First-principles data

With RPBE ΔSCF on r2SCAN+rVV10 geometries, we obtain for a surface Ta atom (bonded to 5 N, and to O of the adsorbate; 0.5 Å below the adsorbate-free surface's top heavy atom) beside reacted SOCl2 (split into OS (on Ta) and 2 × Cl (on Ta)) on bare, distorted (100) surface of cubic TaN (at a coverage of 0.65/nm²) (remark: its lab check passed, but had no case like this; the thin slab distorts; the surface is metastable, as it has a lower form; the slab is probably too thin, so it may be 0.4 eV off; its calibration, in a metal, may not carry over; other products may be lower) a binding energy of the Ta 4f7/2 photoemission line (zero at the Fermi level, calibrated using one measured line) of 23.94 eV. With RPBE ΔSCF on r2SCAN+rVV10 geometries, we obtain for a surface Ta atom (bonded to H and 10 Ta, and to P of the adsorbate; 0.1 Å above the adsorbate-free surface's top heavy atom; Ta-Ta 2.78 to 3.55 Å, Ta-adsorbate P 2.43 Å; one of 2 alike) beside reacted PH3 (split into P (on Ta) and 3 × H (on Ta)) on bare Ta(110) (coverage 0.81 per nm²) (remark: its lab check passed, but had no case like this; other products may be lower) a binding energy of the Ta 4f7/2 photoemission line (zero at the Fermi level, calibrated using one measured line) of 21.91 eV and a Ta 4f7/2 core-level shift with respect to the substrate line of 0.34 eV.